DFT results

1. alpha-cristobalite germanium oxide: DFT-HSE06 theoretical electronic band gap 5.45 eV; vs experimental value: GeO2 (rutile, P42/mnm): band gap 4.68 eV
2. BeZn2S3 (space group Imm2): vdW-DF3-opt2 theoretical electronic band gap 2.79 eV
3. GaAlBP3 (space group P3m1, trigonal), +1.5% biaxial strain in the (0001) plane, other dimensions held: DFT-HSE06 theoretical electronic band gap 1.79 eV
4. CuAgHgGeSe3Te (space group P1): DFT (LDA) theoretical electronic band gap 0.00 eV
5. ZnCdAl2Ga2O8 (space group C2/m): DFT-HSE06 theoretical electronic band gap 3.60 eV
6. Au6LiAg (space group Cmmm): mBEEF theoretical electronic band gap 0.00 eV
7. SrSbAsO6 (space group P312, trigonal), on the lattice of BaSbAsO6: DFT-r2SCAN theoretical electronic band gap 3.61 eV
8. ordered BaSe0.75Te0.25 (space group I4/mmm, tetragonal), +0.5% uniaxial strain along [110]: DFT-r2SCAN theoretical electronic band gap 2.23 eV